{"compound": "hydroxylated (101) face of α-cristobalite SiO2 with 4.9 OH nm⁻² present as single silanols", "system": "loss peak (mostly the O-H stretch of OH bonded to Si) in the infrared difference spectrum (after less before, reacting groups only, field normal to the surface, 20 cm-1 line width) of the step O-H* + SiH2I2 → O-SiH2I* + HI, cell covering 1.6 square nanometres", "method": "r²SCAN+rVV10", "remark": "such values missed their lab check in r2SCAN+rVV10; the product may have lower forms", "harmonic normal-mode frequency [1/cm]": 3773}
{"compound": "gas-phase EI fragmentation GeF2Cl + e⁻ → [GeF2]⁺ + Cl + 2e⁻", "method": "ωB97M-V//ωB97X-D3(BJ)", "remark": "not checked against measurements", "thermochemical threshold at 0 K [eV]": 13.09}
{"compound": "tin cluster (n = 2) on a monolayer MoS2 support", "system": "best structure from the search, no reaction with the substrate", "method": "rev-vdW-DF2", "remark": "the same calculation in r2SCAN+rVV10 missed its lab check; the program warned about an electronic state", "binding energy per atom relative to free atoms (positive = bound) [eV]": 2.04}
{"compound": "hexagonal Ru (ruthenium metal)", "space_group": "#194", "system": "[0001] tensile test at a constant confining pressure of 8 GPa, other stresses relaxed, stress and strain measured from the hydrostatically compressed state", "method": "r2SCAN meta-GGA", "remark": "past the first instability in r2SCAN", "volume strain εV in tension at ε = 10% [%]": 6.2, "volume strain εV in tension at ε = 12.5% [%]": 7.9, "volume strain εV in tension at ε = 15% [%]": 9.3, "volume strain εV in tension at ε = 17.5% [%]": 10.7, "volume strain εV in tension at ε = 20% [%]": 12.1, "volume strain εV in tension at ε = 22.5% [%]": 13.4}